We ran optB86b-vdW on r2SCAN geometries on silver diffusion via vacancies in Nb2N in P-31m (substitutional on the Nb site, paired with V_Nb) (remark: not checked against measurements; activation energies built on it missed their lab check) and found that its activation energy for migration within the (001) plane is 3.30 eV, its upper bound on the 3D migration barrier is 3.58 eV and its highest transition-state energy among the impurity hops, referenced to the ground-state impurity–vacancy complex is 0.86 eV.

We ran transition-state theory on r2SCAN+rVV10 on MoO2Cl2 adsorbed on a full inhibitor layer of ethanethiol (bound by EtSH → C2H5S* + ½ H2; 5.0 per nm²), less one molecule per cell, on clean TiN(100) (1.78 nm² surface unit cell) (remark: not checked against measurements; its electronic state is in doubt; the inhibitors move aside, over an unknown barrier; with estimated vibrations) and found that its E_a(molecular desorption, 400 °C) in the Arrhenius rate law is 3.08 eV, its log₁₀ of the Arrhenius prefactor for desorption of the intact molecule, in s⁻¹, at 400 °C is 19.1, its common logarithm of k_des in s⁻¹ for the molecularly adsorbed species leaving intact at 250 °C is -10.6, its common logarithm of k_des in s⁻¹ for the molecularly adsorbed species leaving intact at 400 °C is -3.9 and its common logarithm of k_des in s⁻¹ for the molecularly adsorbed species leaving intact at 550 °C is 0.2.

When wurtzite AlN with La on 33.3% of the cation sites ((0001) film at -2% biaxial strain, one quasi-random Al32La16N48 cell) is calculated with GGA-PBEsol (remark: the same calculation in HSE06 missed its lab check), the theoretical band gap (counting any defect levels) is 1.80 eV.

We ran r²SCAN on the 12 O atoms (those within 4 Å of the defect) at an O vacancy holding one H (charge -1; as H on metal; the missing O was bonded to 4 Zn; nearest metals Zn at 1.8 Å, Zn at 1.9 Å, Zn at 2.1 Å, Zn at 2.7 Å and Zn at 3.1 Å) in amorphous In-Zn-O with In:Zn = 1:5 (remark: not checked against measurements; a learned potential made the glass; it may ionize in a larger cell; metals trap two of the electrons, and in HSE06 such forms are almost never as stable as charge +1; without the cell's charged background, about 0.2 eV higher per unit of positive charge) and found that its average O 1s XPS binding-energy shift (initial-state approximation, referenced to the same atoms without the defect) is -0.05 eV.

We ran PBEsol ΔSCF on r2SCAN+rVV10 geometries on a C atom (in C7H20NSi, which has no bond to the surface; bonded to 3 H and C; one of 2 alike) of reacted SiMe3(NEt2) (turned into C7H20NSi (with H from the slab, with no bond to the surface)) on amorphous SiO2 with a surface OH density of 4.1 nm⁻² (adsorption density 0.69 nm⁻²) (remark: its lab check passed, but had no case like this; one small patch, and a learned potential made the glass; the surface is metastable, as it has a lower form; other products may be lower) and found that its C 1s binding energy (referenced to the vacuum level of the adsorbate-free surface, calibrated to one measured line) is 291.00 eV.

We ran optB88-vdW//r2SCAN+rVV10 on tricarbonyl(cycloheptatriene)molybdenum adsorbed on a full inhibitor layer of trimethoxy(propyl)silane (bound by Si(nPr)(OMe)3 → SiC5H13O2* + CH2O* + ½ H2; 2.0 per nm²) on bare W(110) (1.48 nm² cell) (remark: not checked against measurements) and found that its E_ads of the molecule (negative = bound) is -1.07 eV.

When an ordered monolayer of the thiol C12H10S (R-SH → RS* + H*, R = biphenyl-4-yl, H* on a surface anion) on pristine m-HfO2(001) is calculated with r2SCAN+rVV10 on rev-vdW-DF2 geometries (remark: this kind of calculation missed its lab check; at one density or more, includes a rearrangement of the surface), the molecular surface concentration (2.53 or 3.79, whichever has the lower energy per molecule) is 2.53 molecules/nm².

When the reaction Ru(chd)* → Ru* + chd* on Al-terminated RuAl(100) precovered with 9.3 Al per nm² (1.07 nm² cell, chd: 1,3-cyclohexadiene) is calculated with harmonic transition-state theory on optB88-vdW//rev-vdW-DF2 (remark: the same calculation in rev-vdW-DF2 missed its lab check on clean surfaces' barriers; only an estimate, as no saddle converged), the log10 of the forward rate constant in s⁻¹ at 200 °C is -5.4, the log10 of the forward rate constant in s⁻¹ at 300 °C is -2.0, the log10 of the forward rate constant in s⁻¹ at 400 °C is 0.3 and the log10 of the reverse rate constant in s⁻¹ at 300 °C, per site at unit coverages is 4.2.